Zr2Fe2Al [Cmmm]; r²SCAN; nearest neighbours (Fe–Fe): 2.34 Å; nearest neighbours (Fe–Al): 2.68 Å; nearest neighbours (Zr–Fe): 2.68 Å
Pd3AgAu4 [I4/mmm]; r²SCAN; nearest neighbours (Pd–Au): 2.82 Å; nearest neighbours (Ag–Au): 2.86 Å
Au3Bi [Pmmn]; r²SCAN; nearest neighbours (Au–Au): 2.82 Å; nearest neighbours (Au–Bi): 3.08 Å
Ta4W3 [R-3m]; r²SCAN; nearest neighbours (Ta–Ta): 2.76 Å; nearest neighbours (Ta–W): 2.79 Å
Rb [I4_1/amd]; r²SCAN; nearest neighbours (Rb–Rb): 4.73 Å
HfZr2Ir2In3 [Amm2]; r²SCAN; nearest neighbours (Hf–Ir): 2.76 Å; nearest neighbours (Zr–Ir): 2.79 Å; nearest neighbours (Ir–In): 2.95 Å
V2Fe5 [I4/mmm]; r²SCAN; nearest neighbours (Fe–Fe): 2.48 Å; nearest neighbours (V–Fe): 2.48 Å
Au8GaSi2 [C2/m]; r²SCAN; nearest neighbours (Au–Si): 2.51 Å; nearest neighbours (Au–Ga): 2.60 Å
C6H5BrN2O2 [Pna2_1]; r2SCAN+rVV10; nearest neighbours (H–N): 1.01 Å; nearest neighbours (C–H): 1.08 Å; nearest neighbours (O–N): 1.23 Å; nearest neighbours (C–N): 1.36 Å; nearest neighbours (C–C): 1.37 Å; nearest neighbours (C–Br): 1.89 Å
HfZn12 [I4/mmm]; r²SCAN; nearest neighbours (Zn–Zn): 2.52 Å; nearest neighbours (Hf–Zn): 3.01 Å
Mg4Zn3Ga4 [P2/m]; r²SCAN; nearest neighbours (Zn–Ga): 2.48 Å; nearest neighbours (Mg–Ga): 2.89 Å; nearest neighbours (Mg–Zn): 2.89 Å
C8H14N4O4S2Zn [C2/c]; r2SCAN+rVV10; nearest neighbours (N–H): 1.01 Å; nearest neighbours (C–H): 1.08 Å; nearest neighbours (C–O): 1.24 Å; nearest neighbours (C–N): 1.33 Å; nearest neighbours (C–S): 1.74 Å; nearest neighbours (Zn–O): 1.98 Å
Sr8Ga2Sn [C2/m]; r²SCAN; nearest neighbours (Sr–Ga): 3.22 Å; nearest neighbours (Sr–Sn): 3.46 Å
LaRh3GaB [Cmcm]; r²SCAN; nearest neighbours (Rh–B): 2.04 Å; nearest neighbours (Rh–Ga): 2.41 Å; nearest neighbours (La–Rh): 2.99 Å
VRuRh2 [P4/mmm]; r²SCAN; nearest neighbours (Rh–Rh): 2.66 Å; nearest neighbours (V–Ru): 2.66 Å
NbPd6Cu5 [Cmmm]; r²SCAN; nearest neighbours (Pd–Cu): 2.62 Å; nearest neighbours (Nb–Pd): 2.65 Å
NaSi2BO6 [C2/c]; r²SCAN; nearest neighbours (B–O): 1.47 Å; nearest neighbours (Si–O): 1.61 Å; nearest neighbours (Na–O): 2.22 Å
C6H6ClNO2 [P2_1/c]; r2SCAN+rVV10; nearest neighbours (H–N): 1.04 Å; nearest neighbours (C–H): 1.08 Å; nearest neighbours (C–O): 1.24 Å; nearest neighbours (C–N): 1.34 Å; nearest neighbours (C–C): 1.39 Å; nearest neighbours (C–Cl): 1.71 Å
ordered Hf1.5Ti1.5In [Immm]; r²SCAN; nearest neighbours (Hf–Ti): 3.01 Å; nearest neighbours (In–In): 3.01 Å
Yb5Sn3 [P6_3/mcm]; r²SCAN; nearest neighbours (Yb–Sn): 3.08 Å
RbTiO(PO4) [Pna2_1]; r²SCAN; nearest neighbours (P–O): 1.53 Å; nearest neighbours (Ti–O): 1.76 Å; nearest neighbours (Rb–O): 2.77 Å
Fr2NaSbCl6 [Fm-3m]; r2SCAN+rVV10; nearest neighbours (Sb–Cl): 2.64 Å; nearest neighbours (Na–Cl): 2.72 Å; nearest neighbours (Fr–Cl): 3.80 Å
CsPbVSe4 [P2_1/m]; r2SCAN+rVV10; nearest neighbours (V–Se): 2.26 Å; nearest neighbours (Pb–Se): 3.00 Å; nearest neighbours (Cs–Se): 3.56 Å
Sr2AtO6H [P1]; r²SCAN; nearest neighbours (O–H): 0.98 Å; nearest neighbours (At–O): 1.94 Å; nearest neighbours (Sr–O): 2.50 Å